Computed values

parallel GaS bilayer along the AbbA BccB → AbbA CaaC sliding path, under a vertical pressure of 4 GPa, sites lettered from the bottom, anions in capitals
functional: rev-vdW-DF2
remark: not checked against measurements
energy per unit length of a shear soliton (FK model): 1.219 eV/nm
tensile domain-wall energy per unit length in the FK model: 1.964 eV/nm
width of a tensile stacking boundary according to the Frenkel-Kontorova model: 3.85 nm

amorphous oxide with a metal composition of In:Ga:Zn = 2:1:2, O atom (bonded to 3 In and 1 Zn; 2.82 Å from the defect) at an O vacancy with one H 2.1 Å away (charge -1; as H on metal; the missing O was bonded to 3 In and 1 Zn; the metals nearest to the vacant site are Zn at 1.7 Å, In at 1.7 Å, In at 2.1 Å, In at 2.6 Å and Zn at 3.6 Å)
functional: LAK on r2SCAN geometries
remark: such values missed their lab check; a learned potential made the glass; it may ionize in a larger cell; metals trap two of the electrons, and in HSE06 such forms are almost never as stable as charge +1
NQCC C_Q for ¹⁷O: -2.40 MHz